Calculations on an O atom (bonded to 2 In, 1 Ga and 1 Zn at 1.82 to 2.49 Å) in amorphous InGaZnO4 of low density (5.53 g/cm³) (defect-free, quenched sample 2) with LAK on r2SCAN geometries (remark: such values missed their lab check; a learned potential made the glass) yield an oxygen-17 quadrupolar coupling C_Q of 2.71 MHz. With DFT (r2SCAN), we obtain for an O atom (bonded to 2 In and 1 Ga; 3.40 Å from the defect) at interstitial H (charge -1; as H on metal; nearest metals In at 1.7 Å, In at 3.1 Å, In at 3.2 Å, Ga at 3.4 Å and Ga at 3.5 Å) in amorphous In-Ga-Zn oxide (In:Ga:Zn = 2:2:1) (remark: such values missed their lab check; a learned potential made the glass; usually not the lowest form at this charge; includes a lasting rearrangement of the glass) an oxygen-17 quadrupolar coupling C_Q of 5.98 MHz and a quadrupolar asymmetry of 0.35. Calculations on an O atom (bonded to 3 In and 1 Zn at 1.99 to 2.21 Å) in amorphous InZnO_x (In/Zn = 2/1) (sample 1, generated by quenching, no defect introduced) with LAK on r2SCAN geometries (remark: such values missed their lab check; a learned potential made the glass) yield an oxygen-17 quadrupolar coupling C_Q of 1.69 MHz. Calculations on an O atom (bonded to 3 In and 1 Zn at 2.10 to 2.19 Å) in amorphous 3:1:2 indium-gallium-zinc oxide (sample 3, generated by quenching, no defect introduced) with LAK on r2SCAN geometries (remark: such values missed their lab check; a learned potential made the glass) yield an oxygen-17 quadrupolar coupling C_Q of -1.20 MHz. With LAK on r2SCAN geometries, we obtain for an O atom (bonded to 1 In, 1 Ga and 2 Zn at 1.83 to 2.25 Å) in amorphous 2:1:2 indium-gallium-zinc oxide (sample 3, generated by quenching, no defect introduced) (remark: such values missed their lab check; a learned potential made the glass) an oxygen-17 quadrupolar coupling C_Q of -2.34 MHz. With LAK on r2SCAN geometries, we obtain for an O atom (bonded to 3 Ga at 1.84 to 1.90 Å) in amorphous In-Ga-Zn oxide (In:Ga:Zn = 1:3:2) (defect-free, quenched sample 5) (remark: such values missed their lab check; a learned potential made the glass) an oxygen-17 quadrupolar coupling C_Q of 5.17 MHz. With DFT (r2SCAN), we obtain for an O atom (bonded to 1 In, 1 Ga and 2 Zn; 3.54 Å from the defect) at an O vacancy (charge +2; the missing O was bonded to 3 Ga; nearest metals Ga at 2.0 Å, Ga at 2.1 Å, Ga at 2.2 Å, Ga at 2.9 Å and Ga at 3.5 Å) in amorphous 1:4:1 indium-gallium-zinc oxide (remark: such values missed their lab check; a learned potential made the glass; includes a lasting rearrangement of the glass) an oxygen-17 quadrupolar coupling C_Q of -2.11 MHz and a quadrupolar asymmetry of 0.86.